DFT results

InTe in I4/mcm, bromine substitutional on tellurium, doped at 1 in 16, biaxially strained by +1% in the (001) plane by PW91 (remark: doubtful: it includes the strain energy of another functional's geometry) -> substitution energy -0.16 eV
Al5P2As3 in R3m, zinc substitutional on aluminum (site 3 of 5), site fraction 1/15 by SevenNet-l3i5+D3(BJ) (machine-learned potential) -> substitution energy 0.68 eV
trigonal Te in P3121, substitutional antimony, site fraction 1/27 by PBE+D3(BJ) -> substitution energy -0.04 eV
Pb2Sn4S3Se3 in Pm, chlorine substitutional on selenium (site 1 of 3), site fraction 1/6 by PET-OMAD-S (machine-learned potential) -> substitution energy -0.37 eV
Ge3Si3N8 in Pm, oxygen substitutional on nitrogen (site 3 of 8), site fraction 1/16 by PBE (remark: doubtful: it includes the strain energy of another functional's geometry) -> substitution energy 0.30 eV
In2NAs in P3m1, carbon substitutional on nitrogen, site fraction 1/9 by SevenNet-l3i5 (machine-learned potential) -> substitution energy 1.26 eV
tetragonal WSi2 in I4/mmm, aluminum substitutional on silicon, site fraction 1/18 by PBEsol (remark: doubtful: it includes the strain energy of another functional's geometry) -> substitution energy 0.26 eV
Ga3AlP4 in Amm2, Ge substituting for P (next to 4 Ga), 1 in 16 by r2SCAN+D3(BJ) (remark: doubtful: it includes the strain energy of another functional's geometry) -> substitution energy 1.89 eV
tsumoite (BiTe), phosphorus substitutional on tellurium (site 2 of 3), site fraction 1/18 by PBE+D3(BJ) (remark: doubtful) -> substitution energy 1.05 eV
TiWTaC3 in I4mm, vanadium substitutional on tantalum, site fraction 1/5 by PBE+rVV10L (remark: doubtful: it includes the strain energy of another functional's geometry) -> substitution energy 0.39 eV
FeIn2S4 in I41/amd, Se substituting for S, 1 in 16 by PBEsol -> substitution energy 0.31 eV
Ta2Nb3C5 in R-3m, tungsten substitutional on tantalum, site fraction 1/8 by r2SCAN -> substitution energy 1.86 eV
Ti2NbAl9 in C2/m, gallium substitutional on aluminum (site 1 of 4), site fraction 1/18 by optB88-vdW (remark: doubtful: it includes the strain energy of another functional's geometry) -> substitution energy 0.09 eV
Sn5SiC6 in P31m, boron substitutional on carbon (site 3 of 3), site fraction 1/18 by r2SCAN -> substitution energy 0.76 eV
Nb2MoN3 in P-6m2, sulfur substitutional on nitrogen (next to 3 Mo and 3 Nb), site fraction 1/12 by WC (remark: doubtful: it includes the strain energy of another functional's geometry) -> substitution energy 1.96 eV
YGa2 in P6/mmm, aluminum substitutional on gallium, site fraction 1/16 by PBEsol -> substitution energy 0.37 eV
NaLi6Sc in R-3m, zinc substitutional on lithium (next to 4 Li, 1 Na and 3 Sc), site fraction 1/24 by PBEsol -> substitution energy -0.82 eV
GeSe2, indium substitutional on germanium in a sheet, site fraction 1/12 by PBEsol -> substitution energy -0.11 eV
CoNiSi4 in R-3m, Mn substituting for Co, 1 in 4 by PBEsol -> substitution energy 1.15 eV
NbMoSe2Te2 in P-6m2, bismuth substitutional on tellurium, site fraction 1/8 by LDA (remark: doubtful: it includes the strain energy of another functional's geometry) -> substitution energy 0.54 eV
CdZnO2 in P3m1, copper substitutional on zinc, ε_biaxial = -2.4%, strain plane (0001) in the ordered-cell basis, doping level 1/9 by PBEsol -> substitution energy 2.59 eV
CaZnO2 in P3m1, silver substitutional on calcium (site 1 of 3), site fraction 1/12 by MACE-MPA-0 (machine-learned potential) -> substitution energy 5.54 eV
CsOs2O6 in I41/amd, C substituting for O, 1 in 24 by r2SCAN -> substitution energy 3.72 eV
4H-PbI2 in P63mc, Cu substituting for Pb, 1 in 8 by PBE+D3(BJ) -> substitution energy 2.43 eV
Si4C3Ge in Amm2, arsenic substitutional on germanium, site fraction 1/4 by PBEsol (remark: doubtful) -> substitution energy -0.60 eV
InGa2Al3P6 in Cm, zinc substitutional on gallium (site 2 of 2), site fraction 1/6 by PBE+D3(BJ) (remark: doubtful: it includes the strain energy of another functional's geometry) -> substitution energy 0.95 eV
TaNbSSe3 in P3m1, antimony substitutional on tantalum, site fraction 1/4 by PET-OMat-S (machine-learned potential) (remark: doubtful: it includes the strain energy of another functional's geometry) -> substitution energy 3.44 eV
rhombohedral Sb in R-3m, Te substituting for Sb, 1 in 32 by LDA (remark: doubtful: it includes the strain energy of another functional's geometry) -> substitution energy 0.20 eV
HfWO5 in Pmma, molybdenum substitutional on tungsten, site fraction 1/4 by PBE (remark: doubtful: it includes the strain energy of another functional's geometry) -> substitution energy 1.09 eV
TiNbB2 in Amm2, zirconium substitutional on niobium, site fraction 1/7 by SevenNet-l3i5 (machine-learned potential) -> substitution energy 0.41 eV
CaZnC2O6 in R-3, gallium substitutional on carbon, site fraction 1/8 by r2SCAN+D3(BJ) (remark: doubtful: the cell isn't fully relaxed) -> substitution energy 2.85 eV
Mg4SiGe in P4/mmm, copper substitutional on magnesium, site fraction 1/16 by PBEsol (remark: doubtful: it includes the strain energy of another functional's geometry) -> substitution energy 1.26 eV